{"formula": "PtPdAg14", "sg": "Amm2", "case": "neutral Ag monovacancy (VAg) (site 5 of 7), 32-atom cell, from the pure elements", "xc": "HSE06", "remark": "doubtful: it includes the strain energy of another functional's geometry", "ΔE_f [eV]": 1.07}
{"formula": "ordered PtGe0.5Si0.5", "sg": "Pmc2_1", "case": "neutral Ge monovacancy (VGe) (site 1 of 2), 32-atom cell, from the pure elements", "xc": "PBEsol", "ΔE_f [eV]": 1.18}
{"formula": "La2PTe", "sg": "R3m", "case": "neutral P monovacancy (VP), 28-atom cell, from the pure elements", "xc": "TM", "remark": "doubtful: it includes the strain energy of another functional's geometry", "ΔE_f [eV]": 4.06}
{"formula": "Cs2AuBr7", "sg": "I4/mmm", "case": "neutral Br interstitial (Br(i)), 30-atom cell, from the pure elements", "xc": "r²SCAN", "remark": "doubtful: the cell, or its vacuum, may be too small for this result", "ΔE_f [eV]": 1.12}
{"formula": "GeSi2", "sg": "P2/m", "case": "neutral Ge monovacancy (VGe) (site 1 of 2), 48-atom cell, Ge-rich", "xc": "r2SCAN+rVV10", "ΔE_f [eV]": 3.77}
{"formula": "HfTa2Pt2S10", "sg": "P-1", "case": "neutral Hf interstitial (Hf(i)), 30-atom cell, from the pure elements", "xc": "PET-MAD-S 1.6 (machine-learned potential)", "remark": "doubtful: it includes the strain energy of another functional's geometry", "ΔE_f [eV]": -3.05}
{"formula": "Cd4Zn2S5Te", "sg": "Cm", "case": "neutral Te on the Cd site (TeCd) (site 3 of 4), 24-atom cell, from the pure elements", "xc": "SevenNet-l3i5 (machine-learned potential)", "ΔE_f [eV]": 2.07}
{"formula": "MgAgCu2", "sg": "I-4m2", "case": "neutral Ag monovacancy (VAg), 32-atom cell, from the pure elements", "xc": "HSE06", "remark": "doubtful: it includes the strain energy of another functional's geometry", "ΔE_f [eV]": 0.86}